DFT results

Compound, Space group, Theory, Remark, Transverse speed of sound in a polycrystal [km/s], Elastic Debye temperature [K]
TaNb7AlGaGe2, "P1, no. 1", PET-MAD-S 1.6 (machine-learned potential), -, 3.405, 437.0
MoWO6, P-1, PET-OMat-S (machine-learned potential), -, 2.356, 320.5
Mg2Zn3CdSe4Te2, P1, PET-OMAD-S (machine-learned potential), -, 1.933, 216.7
Co3Pt6Cu2Ni, "C2/m, no. 12", EAM (force field), -, 1.896, 271.9
K4Be4AsP3, "Imm2, no. 44", PBEsol, -, 3.851, 460.2
Ca4SiGeO8, "F222, no. 22", HISS, -, 3.803, 531.7
ordered Al0.6Ga0.4As, "R3m, no. 160", r²SCAN, -, 3.258, 379.4
WPt, Pmma, PBEsol, -, 2.807, 377.3
Ni4MgIn5Sn2, "P-42m, no. 111", PET-OMat-S (machine-learned potential), -, 2.078, 254.9
KRb2Ag3Sb2, "R-3m, no. 166", PBEsol, -, 1.240, 130.5
TaTiHf2Nb2Si4, "P2/m, no. 10", PET-OMat-S (machine-learned potential), -, 3.412, 442.4
ordered Mg0.5Hg0.5Te, "P-4m2, no. 115", PBEsol, -, 1.459, 150.8
WNi2, Immm, PBEsol, -, 2.882, 419.6
AgCuGa2S2Te2, C2, PBEsol, -, 2.041, 237.7
Ba6In2ON, "Fm-3m, no. 225", HSE06, -, 1.468, 151.3
BaVNiAs2, "I-4m2, no. 119", PBEsol, -, 2.430, 295.7
InAl4P3Sb2, "R3m, no. 160", PBEsol, -, 3.016, 343.6
Ba3Mg3Pd3ZnCd2, "Cm, no. 8", MACE-MPA-0 (machine-learned potential), -, 1.699, 184.7
BaAlGaSe4, "Ama2, no. 40", PET-OMat-S (machine-learned potential), -, 1.806, 192.0
Sr2HfZrO6, "Cm, no. 8", SevenNet-0 (machine-learned potential), -, 2.725, 363.1
CaZr2SeO8, "Cmmm, no. 65", PBEsol, -, 4.174, 605.3
Hf2ZrGa3Al6, "Fmmm, no. 69", MACE-MPA-0 (machine-learned potential), -, 3.455, 441.7
Hg6S2TeSe3, "P1, no. 1", Stillinger-Weber (force field), -, 1.549, 170.7
AgIn3Ga2S4Se4, "P-4, no. 81", PET-OMat-S (machine-learned potential), -, 1.848, 204.9
Cd2HgZnS4, Cm, PBEsol, -, 1.905, 223.4
MgCd2Ir9, Imm2, MACE-MPA-0 (machine-learned potential), -, 2.226, 299.9
GeHfO4, "Cmmm, no. 65", PBEsol, -, 3.824, 570.0
Hf2TiSiO8, "I-4m2, no. 119", r²SCAN, -, 3.500, 520.0
MgAg2SiS4, "Pmn2_1, no. 31", PBEsol, -, 2.100, 255.6
Rh2In3Sn, Fmm2, r²SCAN, -, 2.054, 253.3
Sc2YN3, "Immm, no. 71", r²SCAN, -, 5.490, 776.0
Mn3ZnO4, "P-43m, no. 215", rigid-ion Morse (force field), not the ground state, 2.200, 312.7